| Crystal | Space group | Case | Functional | Remark | Result |
|---|---|---|---|---|---|
| rhombohedral Pt₂NiAl₄ | #166 | (101̄0) surface, 4.8-Å-thick slab | DFT (r2SCAN) | - | E_surf 1.73 J/m2 |
| cubic CsRbHgTe | #216 | - | AM05 | - | calculated widest DOS gap near the Fermi level EF 1.921 eV; calculated highest occupied to lowest unoccupied eigenvalue gap 1.921 eV |
| rhombohedral SrGe₂ | #166 | neutral strontium vacancy, 24-atom simulation cell | hybrid DFT (HSE06) | - | calculated highest occupied to lowest unoccupied eigenvalue gap 0.000 eV |
| rhombohedral Zr₃NbO | #166 | - | DFT (r2SCAN) | - | unit-cell parameter a 6.345 Å; lattice constant c 7.773 Å |
| Sr2Ir3AuGa4 | C222 | - | r2SCAN+rVV10+SOC | - | DOS within ~0.4 eV of EF 0.449 states/eV per atom |
| ordered Mg₀.₅Zn₀.₅Sn₃O₄ | - | 2D sheet | LAK | doubtful: it includes the strain energy of another functional's geometry | formation energy -1.55 eV/atom |
| hexagonal CrB₂ | #194 | neutral native boron interstitial, 48-atom supercell, Cr-rich conditions | MS1 | doubtful: it includes the strain energy of another functional's geometry | E_f 2.29 eV |
| orthorhombic Ba₂Cu₂S₃O | #69 | - | SevenNet-0 (machine-learned potential) | - | formation energy -1.14 eV/atom |